NbSi2 in P6222, molybdenum diffusion by exchange with a vacancy, substituting for Nb, as a complex with a vacant Nb site by PBEsol on r²SCAN geometries (remark: the same calculation in r2SCAN missed its lab check; an upper bound) -> activation energy for diffusion with a frozen-in vacancy concentration 4.97 eV
TiSi2 in Cmcm, germanium diffusion by exchange with a vacancy, replacing silicon, paired with a silicon vacancy, with a < c < b by PBEsol on r²SCAN geometries (remark: the same calculation in r2SCAN missed its lab check) -> activation energy for diffusion with a frozen-in vacancy concentration 0.65 eV
NbC in Fm-3m, tin diffusion by exchange with a vacancy, substituting for C, as a complex with a vacant C site by r2SCAN meta-GGA (remark: this method missed its lab check) -> activation energy for diffusion with a frozen-in vacancy concentration 2.84 eV
TaB2 in P6/mmm, tungsten diffusion by exchange with a vacancy, substituting for Ta, as a complex with a vacant Ta site by PBEsol on r²SCAN geometries (remark: the same calculation in r2SCAN missed its lab check) -> activation energy for diffusion with a frozen-in vacancy concentration 5.83 eV
Nb2N in P-31m, sodium diffusion by exchange with a vacancy, substituting for Nb, as a complex with a vacant Nb site by optB86b-vdW on r²SCAN geometries (remark: the same calculation in r2SCAN missed its lab check) -> activation energy for diffusion with a frozen-in vacancy concentration 3.19 eV
MoP in P-6m2, zinc diffusion by exchange with a vacancy, substituting for Mo, as a complex with a vacant Mo site by PBEsol on r²SCAN geometries (remark: the same calculation in r2SCAN missed its lab check; a structure wasn't relaxed in its final electronic state; a saddle isn't fully relaxed) -> activation energy for diffusion with a frozen-in vacancy concentration 3.76 eV
HfN in Fm-3m, palladium diffusion by exchange with a vacancy, substituting for N, as a complex with a vacant N site by r2SCAN meta-GGA (remark: this method missed its lab check) -> activation energy for diffusion with a frozen-in vacancy concentration 3.26 eV
ScAl in Pm-3m, beryllium diffusion by exchange with a vacancy, substituting for Al, as a complex with a vacant Al site by r2SCAN meta-GGA (remark: this method missed its lab check; the whole cell distorts, so it may depend on the cell's size; an upper bound) -> activation energy for diffusion with a frozen-in vacancy concentration 2.82 eV
Nb4N3 in I4/mmm, Ga migration by the vacancy mechanism, on Nb's site, paired with a vacancy of Nb by r2SCAN meta-GGA (remark: this method missed its lab check) -> activation energy for diffusion with a frozen-in vacancy concentration 3.30 eV
HfC in Fm-3m, nickel diffusion by exchange with a vacancy, substituting for C, as a complex with a vacant C site by RPBE on r²SCAN geometries (remark: the same calculation in r2SCAN missed its lab check) -> activation energy for diffusion with a frozen-in vacancy concentration 2.72 eV
NbAl3 in I4/mmm, magnesium diffusion by exchange with a vacancy, substituting for Al, as a complex with a vacant Al site by r2SCAN meta-GGA (remark: this method missed its lab check) -> activation energy for diffusion with a frozen-in vacancy concentration 1.22 eV
IrSi in Pnma, nickel diffusion by exchange with a vacancy, at an Ir lattice site with a paired Ir vacancy, cell axes ordered b < a < c by r2SCAN meta-GGA (remark: this method missed its lab check; an upper bound) -> activation energy for diffusion with a frozen-in vacancy concentration 3.01 eV
HfB2 in P6/mmm, osmium diffusion by exchange with a vacancy, substituting for Hf, as a complex with a vacant Hf site by r2SCAN meta-GGA (remark: this method missed its lab check; may not be converged with the cell's size; an upper bound) -> activation energy for diffusion with a frozen-in vacancy concentration 4.73 eV
V2AlC in P63/mmc, niobium diffusion by exchange with a vacancy, substituting for Al, as a complex with a vacant Al site by PBEsol on r²SCAN geometries (remark: the same calculation in r2SCAN missed its lab check) -> activation energy for diffusion with a frozen-in vacancy concentration 1.06 eV
RuSi in Pm-3m, silver diffusion by exchange with a vacancy, substituting for Ru, as a complex with a vacant Ru site by optB86b-vdW on r²SCAN geometries (remark: the same calculation in r2SCAN missed its lab check; may not be converged with the cell's size; an upper bound) -> activation energy for diffusion with a frozen-in vacancy concentration 3.22 eV
RuTi in Pm-3m, nickel diffusion by exchange with a vacancy, substituting for Ti, as a complex with a vacant Ti site by optB86b-vdW on r²SCAN geometries (remark: the same calculation in r2SCAN missed its lab check; an upper bound) -> activation energy for diffusion with a frozen-in vacancy concentration 2.85 eV
Ta2C in P-3m1, niobium diffusion by exchange with a vacancy, substituting for Ta, as a complex with a vacant Ta site by RPBE on r²SCAN geometries (remark: the same calculation in r2SCAN missed its lab check) -> activation energy for diffusion with a frozen-in vacancy concentration 3.01 eV
TiSi in Pnma, Ir migration by the vacancy mechanism, on Ti's site, paired with a vacancy of Ti, axes b < c < a by RPBE on r²SCAN geometries (remark: the same calculation in r2SCAN missed its lab check) -> activation energy for diffusion with a frozen-in vacancy concentration 2.57 eV
Ti3SiC2 in P63/mmc, Sb migration by the vacancy mechanism, on Si's site, paired with a vacancy of Si by PBEsol on r²SCAN geometries (remark: the same calculation in r2SCAN missed its lab check) -> activation energy for diffusion with a frozen-in vacancy concentration 0.72 eV
W2C in P-31m, sodium diffusion by exchange with a vacancy, substituting for W, as a complex with a vacant W site by RPBE on r²SCAN geometries (remark: the same calculation in r2SCAN missed its lab check) -> activation energy for diffusion with a frozen-in vacancy concentration 3.12 eV
PtAl2 in Fm-3m, hafnium diffusion by exchange with a vacancy, substituting for Al, as a complex with a vacant Al site by optB86b-vdW on r²SCAN geometries (remark: the same calculation in r2SCAN missed its lab check) -> activation energy for diffusion with a frozen-in vacancy concentration 0.80 eV
MoC in P-6m2, iridium diffusion by exchange with a vacancy, substituting for Mo, as a complex with a vacant Mo site by RPBE on r²SCAN geometries (remark: the same calculation in r2SCAN missed its lab check) -> activation energy for diffusion with a frozen-in vacancy concentration 2.88 eV
VN in P-6m2, platinum diffusion by exchange with a vacancy, V-site substitutional–vacancy pair, vacancy also on the V site by optB86b-vdW on r²SCAN geometries (remark: the same calculation in r2SCAN missed its lab check; a structure wasn't relaxed in its final electronic state) -> activation energy for diffusion with a frozen-in vacancy concentration 2.13 eV
V2N in P-31m, zirconium diffusion by exchange with a vacancy, V-site substitutional–vacancy pair, vacancy also on the V site by PBEsol on r²SCAN geometries (remark: the same calculation in r2SCAN missed its lab check) -> activation energy for diffusion with a frozen-in vacancy concentration 2.39 eV